Q: What does r2SCAN on HSE06 geometries give for P on Si's site next to a vacancy of Si in zinc-blende SiGe [F-43m] (an ordered alloy, charge 0, spin 1/2, about C1 symmetry, nucleus: Ge with 1 P at 2.44 Å and 2 Si at 2.48 to 2.49 Å, 3.48 Å from the atom with the most spin) (remark: the ground state is unsure)?
A: The atomic spin population (Voronoi partitioning) is 0.031 electrons.

Q: What does scalar-relativistic r2SCAN give for the isolated neutral Be–Y diatomic system (lowest electronic state found, spin-unrestricted)?
A: The total spin squared ⟨S²⟩ at an interatomic distance of 1.4 Å is 0.84, the total spin squared ⟨S²⟩ at an interatomic distance of 1.5 Å is 0.90, the total spin squared ⟨S²⟩ at an interatomic distance of 1.6 Å is 0.92, the total spin squared ⟨S²⟩ at an interatomic distance of 1.8 Å is 0.88, the total spin squared ⟨S²⟩ at an interatomic distance of 2 Å is 3.82 and the total spin squared ⟨S²⟩ at an interatomic distance of 2.2 Å is 3.81.

Q: What does HISS + transition-state theory with a kT/h prefactor give for oxygen atom at a regular site near the amorphous SiO2/amorphous InGaZnO4 interface, structural model 2 (1.7 Å into the amorphous SiO2 from interface 1, total charge +1, reaction: O-H → H on another O, sought towards the channel's middle) (remark: one path at one site in one model; not checked against measurements)?
A: The log10 k_−1 (k_−1 in s⁻¹, reverse step, ZPE-corrected) at 125 °C is -2.8 and the log10 k_−1 (k_−1 in s⁻¹, reverse step, ZPE-corrected) at 400 °C is 3.9.

Q: What does HISS give for N_O in amorphous In-Ga-Zn-O (In:Ga:Zn = 3:1:1) (at an O site originally bonded to In at 2.12 Å, In at 2.24 Å, In at 2.34 Å, In at 2.37 Å, Fermi level at the conduction band minimum, against ½N2 and ½O2) (remark: a learned potential made the glass; not checked against measurements, and a related check on crystals missed; one site in one model; includes a lasting rearrangement of the glass)?
A: The formation energy in charge state +1 is 5.23 eV.

Task: estimate the PBEsol ΔSCF on r2SCAN+rVV10 geometries result for a B atom (bonded to 3 H, and to 3 Ru of the surface) of intact adsorbed BH3 on (2×2)-O/Ru(0001) (0.25 ML, hcp hollow) (coverage 0.99 per nm²) (remark: its lab check passed, but had no case like this; at best metastable, as a reacted form is lower).
Answer: B 1s BE (vs. EF, one-point calibration to experiment) 188.63 eV

Q: What does TASK on r2SCAN geometries give for sulfur-doped InAs (F-43m) with a dopant concentration of 2.8×10²⁰ atoms/cm³ (1.56% of the arsenic replaced) (periodic array of neutral dopants, at the undoped r2SCAN+rVV10 lattice, no spin-orbit coupling) (remark: not checked against measurements)?
A: The v_doped/v_undoped (band velocity at the Fermi surface, supercell folding corrected) is 0.97, the unfolded-band spectral weight at kF is 96 %, the S-derived fraction of the band at the Fermi level EF is 2.3 % and the replaced-atom character of the undoped band at the Fermi surface is 0.7 %.

Task: estimate the r2SCAN+rVV10 result for one Cu atom on free-standing monolayer 1H-MoS2 with two S vacancies, one in each face and as close as they can be, at 2% biaxial tension (where it lands).
Answer: electrons lost by Cu according to Bader charge analysis 0.10 e, Hirshfeld magnetic moment of Cu 0.06 μ_B, total magnetisation 1 μ_B and shortest Cu–Mo interatomic distance 2.58 Å

Task: estimate the rev-vdW-DF2 result for CH2N_ads → HCN_ads + H_ads on silicon-terminated NiSi2(111) (remark: the barrier may be too low, as DFT didn't follow the whole path).
Answer: length of the breaking C-H bond in the transition state 2.07 Å, ν_imag of the transition state (magnitude, slab frozen) 299 cm^-1, net atomic Bader charges summed over the adsorbate in the transition state -0.90 e and change in forward activation energy on including zero-point energy -0.18 eV

Task: estimate the rev-vdW-DF2 result for the reaction Mo(HN(CH3)2)(N(CH3)2)(NH2)* → Mo(N(CH3)2)(NH2)* + HN(CH3)2* on Mo/N-terminated β-Mo2N(001) (remark: this method puts whole depositions too far uphill).
Answer: reaction energy at infinite separation of the adsorbed species -0.21 eV

Task: estimate the scalar-relativistic ωB97M-V result for the isolated neutral Se–Lu diatomic system (lowest electronic state found, classical scattering by the repulsive part of the potential, by centre-of-mass energy) (remark: not checked against measurements).
Answer: transport cross section at 100 eV 4.77 Å², transport cross section at 300 eV 3.03 Å², transport cross section at 1000 eV 1.70 Å² and transport cross section at 3000 eV 0.951 Å²

Q: What does TASK on r2SCAN geometries give for Si3Ge (P-4m2) with Al on 0.694% of the Si sites (2.5×10²⁰ cm⁻³) (ordered alloy, periodic array of neutral dopants, site beside 2 Si and 2 Ge, at the undoped r2SCAN lattice, site symmetry mm2, no spin-orbit coupling) (remark: the same calculation in HSE06 missed its lab check; another form is close in energy, and other methods may prefer it)?
A: The m*_opt (holes) is 0.293 m₀ and the unscreened Drude plasma energy is 1.09 eV.

Q: What does PBE0-D3(BJ)//ωB97X-D3(BJ) give for the gas-phase abstraction SiCl(CH3)3 + SiH3 → Si(CH3)3 + SiH3Cl?
A: The enthalpy change of the reaction at 298 K is 37.1 kJ/mol.